DFT results

When the 9 O atoms (those within 4 Å of the defect) at an O vacancy (charge +2; the missing O was bonded to 2 Ga and 1 Zn; nearest metals Zn at 1.8 Å, Ga at 2.2 Å, Ga at 2.3 Å, Zn at 2.9 Å and Zn at 3.4 Å) in amorphous-phase InGaZnO$_4$ is calculated with DFT-r2SCAN (remark: not checked against measurements; a learned potential made the glass; without the cell's charged background, about 0.2 eV higher per unit of positive charge), the initial-state ⟨E$_B$(defect) − E$_B$(no defect)⟩ for the O 1s level of the same atoms is -0.09 eV.